{"formula": "MoOCl3 adsorbed on Mo(110)", "xc": "optB88-vdW//rev-vdW-DF2", "remark": "the same calculation in rev-vdW-DF2 missed its lab check on binding energies; some starts fell apart, so it may be short-lived", "Gibbs adsorption energy within the harmonic approximation at 200 °C and 10 Pa [eV]": -3.75, "Gibbs adsorption energy within the harmonic approximation at 300 °C and 10 Pa [eV]": -3.44, "Gibbs adsorption energy within the harmonic approximation at 400 °C and 10 Pa [eV]": -3.14}
{"formula": "SiH3CH3 adsorbed on Ni/Si-terminated NiSi(111)", "xc": "r2SCAN+rVV10//rev-vdW-DF2", "remark": "the same calculation in rev-vdW-DF2 missed its lab check on binding energies", "Gibbs adsorption energy within the harmonic approximation at 200 °C and 10 Pa [eV]": 0.62, "Gibbs adsorption energy within the harmonic approximation at 300 °C and 10 Pa [eV]": 0.83, "Gibbs adsorption energy within the harmonic approximation at 400 °C and 10 Pa [eV]": 1.04}
{"formula": "CH3F adspecies on the Si-terminated (011) surface of PtSi (cell axes b < a < c)", "xc": "r2SCAN+rVV10//rev-vdW-DF2", "remark": "the same calculation in rev-vdW-DF2 missed its lab check on binding energies", "Gibbs adsorption energy within the harmonic approximation at 200 °C and 10 Pa [eV]": 0.72, "Gibbs adsorption energy within the harmonic approximation at 300 °C and 10 Pa [eV]": 0.91, "Gibbs adsorption energy within the harmonic approximation at 400 °C and 10 Pa [eV]": 1.09}
{"formula": "SiO adsorbed on Ru/Si-terminated CsCl-type RuSi(110)", "xc": "optB88-vdW//rev-vdW-DF2", "remark": "the same calculation in rev-vdW-DF2 missed its lab check on binding energies; a pose that displaces a surface atom is lower", "Gibbs adsorption energy within the harmonic approximation at 200 °C and 10 Pa [eV]": -0.72, "Gibbs adsorption energy within the harmonic approximation at 300 °C and 10 Pa [eV]": -0.49, "Gibbs adsorption energy within the harmonic approximation at 400 °C and 10 Pa [eV]": -0.27}
{"formula": "CH3CH2CH3 on Al-terminated gamma-TiAl(110)", "xc": "r2SCAN+rVV10//rev-vdW-DF2", "remark": "the same calculation in rev-vdW-DF2 missed its lab check on binding energies; the slab's lower magnetic state isn't used", "Gibbs adsorption energy within the harmonic approximation at 200 °C and 10 Pa [eV]": 0.81, "Gibbs adsorption energy within the harmonic approximation at 300 °C and 10 Pa [eV]": 1.02, "Gibbs adsorption energy within the harmonic approximation at 400 °C and 10 Pa [eV]": 1.23}
{"formula": "HCHO adsorbate on a Sc/Si-terminated ScSi(010) slab (bulk axes c < a < b)", "xc": "r2SCAN+rVV10//rev-vdW-DF2", "remark": "the same calculation in rev-vdW-DF2 missed its lab check on binding energies", "Gibbs adsorption energy within the harmonic approximation at 200 °C and 10 Pa [eV]": -1.08, "Gibbs adsorption energy within the harmonic approximation at 300 °C and 10 Pa [eV]": -0.82, "Gibbs adsorption energy within the harmonic approximation at 400 °C and 10 Pa [eV]": -0.58}
{"formula": "adsorbed SiCl4 on Si-terminated TaSi2(10-12)", "xc": "rev-vdW-DF2", "remark": "this method missed its lab check on binding energies", "Gibbs adsorption energy within the harmonic approximation at 200 °C and 10 Pa [eV]": 0.76, "Gibbs adsorption energy within the harmonic approximation at 300 °C and 10 Pa [eV]": 0.99, "Gibbs adsorption energy within the harmonic approximation at 400 °C and 10 Pa [eV]": 1.22}
{"formula": "SiClI3 adsorbed on the Si-terminated TiSi(210) surface (b < c < a)", "xc": "RPBE//rev-vdW-DF2", "remark": "the same calculation in rev-vdW-DF2 missed its lab check on binding energies; an adsorbate has partly split; some starts fell apart, so it may be short-lived", "Gibbs adsorption energy within the harmonic approximation at 200 °C and 10 Pa [eV]": 0.49, "Gibbs adsorption energy within the harmonic approximation at 300 °C and 10 Pa [eV]": 0.74, "Gibbs adsorption energy within the harmonic approximation at 400 °C and 10 Pa [eV]": 1.00}
{"formula": "adsorbed MoF4 on Si-terminated Mo3Si(110)", "xc": "optB88-vdW//rev-vdW-DF2", "remark": "the same calculation in rev-vdW-DF2 missed its lab check on binding energies; a bond is so stretched that an adsorbate may be little more than its pieces", "Gibbs adsorption energy within the harmonic approximation at 200 °C and 10 Pa [eV]": -1.85, "Gibbs adsorption energy within the harmonic approximation at 300 °C and 10 Pa [eV]": -1.55, "Gibbs adsorption energy within the harmonic approximation at 400 °C and 10 Pa [eV]": -1.25}
{"formula": "HCN adsorbed on Al-terminated Al3Ta(110)", "xc": "RPBE//rev-vdW-DF2", "remark": "the same calculation in rev-vdW-DF2 missed its lab check on binding energies", "Gibbs adsorption energy within the harmonic approximation at 200 °C and 10 Pa [eV]": 0.67, "Gibbs adsorption energy within the harmonic approximation at 300 °C and 10 Pa [eV]": 0.93, "Gibbs adsorption energy within the harmonic approximation at 400 °C and 10 Pa [eV]": 1.19}
{"formula": "Co(EtCp)2 adsorbed on Co(0001)", "xc": "optB88-vdW//rev-vdW-DF2", "remark": "the same calculation in rev-vdW-DF2 missed its lab check on binding energies", "Gibbs adsorption energy within the harmonic approximation at 200 °C and 10 Pa [eV]": -0.32, "Gibbs adsorption energy within the harmonic approximation at 300 °C and 10 Pa [eV]": -0.01, "Gibbs adsorption energy within the harmonic approximation at 400 °C and 10 Pa [eV]": 0.30}
{"formula": "SiHI3* on Si-terminated TiSi2(021) (C49 phase, cell with a < c < b)", "xc": "r2SCAN+rVV10//rev-vdW-DF2", "remark": "the same calculation in rev-vdW-DF2 missed its lab check on binding energies", "Gibbs adsorption energy within the harmonic approximation at 200 °C and 10 Pa [eV]": 0.77, "Gibbs adsorption energy within the harmonic approximation at 300 °C and 10 Pa [eV]": 1.03, "Gibbs adsorption energy within the harmonic approximation at 400 °C and 10 Pa [eV]": 1.29}
{"formula": "TiI4/Ti5Si3(0001) with mixed Si/Ti termination", "xc": "r2SCAN+rVV10//rev-vdW-DF2", "remark": "the same calculation in rev-vdW-DF2 missed its lab check on binding energies; run without spin, with rev-vdW-DF2's change with spin added; the program warned about an electronic state; some starts fell apart, so it may be short-lived", "Gibbs adsorption energy within the harmonic approximation at 200 °C and 10 Pa [eV]": -2.34, "Gibbs adsorption energy within the harmonic approximation at 300 °C and 10 Pa [eV]": -2.07, "Gibbs adsorption energy within the harmonic approximation at 400 °C and 10 Pa [eV]": -1.79}
{"formula": "CH3CH(CH3)NCHCH3 on Al-terminated θ-CuAl2(001)", "xc": "rev-vdW-DF2", "remark": "this method missed its lab check on binding energies", "Gibbs adsorption energy within the harmonic approximation at 200 °C and 10 Pa [eV]": -0.69, "Gibbs adsorption energy within the harmonic approximation at 300 °C and 10 Pa [eV]": -0.39, "Gibbs adsorption energy within the harmonic approximation at 400 °C and 10 Pa [eV]": -0.09}
{"formula": "CHCOH adsorbed on Ru(10-11)", "xc": "RPBE//rev-vdW-DF2", "remark": "the same calculation in rev-vdW-DF2 missed its lab check on binding energies", "Gibbs adsorption energy within the harmonic approximation at 200 °C and 10 Pa [eV]": -1.72, "Gibbs adsorption energy within the harmonic approximation at 300 °C and 10 Pa [eV]": -1.44, "Gibbs adsorption energy within the harmonic approximation at 400 °C and 10 Pa [eV]": -1.17}
{"formula": "H2O adsorbed on Al-terminated RuAl(100)", "xc": "RPBE//rev-vdW-DF2", "remark": "the same calculation in rev-vdW-DF2 missed its lab check on binding energies", "Gibbs adsorption energy within the harmonic approximation at 200 °C and 10 Pa [eV]": 0.81, "Gibbs adsorption energy within the harmonic approximation at 300 °C and 10 Pa [eV]": 1.02, "Gibbs adsorption energy within the harmonic approximation at 400 °C and 10 Pa [eV]": 1.24}